According to DFT (r2SCAN), ScNiZn4 in Pmma has an interband ε2 (3 eV) of 12 and an interband ε2 (5 eV) of 7.0. According to DFT (r2SCAN), LaNiRu in Imma, #74 has an interband ε2 (3 eV) of 22 and an interband ε2 (5 eV) of 8.8. At the DFT (r2SCAN) level, Ba2Pd6AsP in R-3m shows an interband ε2 (0.5 eV) of 41, an interband ε2 (0.75 eV) of 28, an interband ε2 (1 eV) of 14, an interband ε2 (1.25 eV) of 12, an interband ε2 (1.5 eV) of 12 and an interband ε2 (2 eV) of 15. At the r2SCAN+U level, CsCr3F9 in P6/mmm shows an interband ε2 (3 eV) of 0.03 and an interband ε2 (5 eV) of 0.08. According to DFT (r2SCAN), VFeNiGa in F-43m, #216 has an interband ε2 (0.5 eV) of 42, an interband ε2 (0.75 eV) of 39, an interband ε2 (1 eV) of 30, an interband ε2 (1.25 eV) of 25, an interband ε2 (1.5 eV) of 27 and an interband ε2 (2 eV) of 28. According to DFT (r2SCAN), BaMgAu4Ga2 in R-3m, #166 has an interband ε2 (3 eV) of 8.9 and an interband ε2 (5 eV) of 4.2. According to r2SCAN+rVV10, AuBiSb2 in C2/m has an interband ε2 (0.5 eV) of 85, an interband ε2 (0.75 eV) of 80, an interband ε2 (1 eV) of 65, an interband ε2 (1.25 eV) of 61, an interband ε2 (1.5 eV) of 56 and an interband ε2 (2 eV) of 22. At the DFT (r2SCAN) level, OsTe2 in Pa-3 shows an interband ε2 (3 eV) of 17 and an interband ε2 (5 eV) of 17. According to DFT (r2SCAN), ScMgPt2 in P4/mmm, #123 has an interband ε2 (3 eV) of 8.4 and an interband ε2 (5 eV) of 10. At the DFT (r2SCAN) level, DyZnTl in P63/mmc, #194 shows an interband ε2 (0.5 eV) of 82, an interband ε2 (0.75 eV) of 44, an interband ε2 (1 eV) of 20, an interband ε2 (1.25 eV) of 24, an interband ε2 (1.5 eV) of 24 and an interband ε2 (2 eV) of 16. At the r2SCAN+rVV10 level, CoS in P4/nmm, #129 shows an interband ε2 (0.5 eV) of 15, an interband ε2 (0.75 eV) of 7.9, an interband ε2 (1 eV) of 6.1, an interband ε2 (1.25 eV) of 8.3, an interband ε2 (1.5 eV) of 13 and an interband ε2 (2 eV) of 16. At the DFT (r2SCAN) level, La2Ni4ZnSi3 in P-4m2, #115 shows an interband ε2 (0.5 eV) of 83, an interband ε2 (0.75 eV) of 41, an interband ε2 (1 eV) of 24, an interband ε2 (1.25 eV) of 19, an interband ε2 (1.5 eV) of 16 and an interband ε2 (2 eV) of 17. At the DFT (r2SCAN) level, HfRhAl2 in Cmcm shows an interband ε2 (3 eV) of 11 and an interband ε2 (5 eV) of 8.9. At the DFT (r2SCAN) level, MgTiIrIn in P4mm shows an interband ε2 (0.5 eV) of 25, an interband ε2 (0.75 eV) of 37, an interband ε2 (1 eV) of 46, an interband ε2 (1.25 eV) of 40, an interband ε2 (1.5 eV) of 38 and an interband ε2 (2 eV) of 21. At the DFT (r2SCAN) level, YRhGe3 in I4mm, #107 shows an interband ε2 (0.5 eV) of 28, an interband ε2 (0.75 eV) of 26, an interband ε2 (1 eV) of 35, an interband ε2 (1.25 eV) of 29, an interband ε2 (1.5 eV) of 29 and an interband ε2 (2 eV) of 25. According to DFT (r2SCAN), ScNiAl3 in P21/m, #11 has an interband ε2 (3 eV) of 17 and an interband ε2 (5 eV) of 9.6. According to DFT (r2SCAN), IrZn3 in P63/mmc has an interband ε2 (3 eV) of 9.0 and an interband ε2 (5 eV) of 7.9. According to DFT (r2SCAN), Y2MgIn in P4/mmm, #123 has an interband ε2 (3 eV) of 12 and an interband ε2 (5 eV) of 5.1. According to DFT (r2SCAN), ZrPtIn in P-62c, #190 has an interband ε2 (0.5 eV) of 26, an interband ε2 (0.75 eV) of 23, an interband ε2 (1 eV) of 26, an interband ε2 (1.25 eV) of 29, an interband ε2 (1.5 eV) of 26 and an interband ε2 (2 eV) of 31. At the DFT (r2SCAN) level, BaAg2P4 in Fddd, #70 shows an interband ε2 (0.5 eV) of 6.0, an interband ε2 (0.75 eV) of 5.3, an interband ε2 (1 eV) of 5.7, an interband ε2 (1.25 eV) of 5.7, an interband ε2 (1.5 eV) of 5.2 and an interband ε2 (2 eV) of 5.9. According to DFT (r2SCAN), CaAuIn3 in I4mm has an interband ε2 (3 eV) of 15 and an interband ε2 (5 eV) of 3.1. According to DFT (r2SCAN), MoCo2Zn in Fm-3m has an interband ε2 (0.5 eV) of 31, an interband ε2 (0.75 eV) of 29, an interband ε2 (1 eV) of 21, an interband ε2 (1.25 eV) of 18, an interband ε2 (1.5 eV) of 30 and an interband ε2 (2 eV) of 59. At the DFT (r2SCAN) level, LaNi4Pd in Cmmm, #65 shows an interband ε2 (3 eV) of 14 and an interband ε2 (5 eV) of 7.1. At the DFT (r2SCAN) level, YbF2 in P42/mnm, #136 shows an interband ε2 (3 eV) of 2.7 and an interband ε2 (5 eV) of 0.31.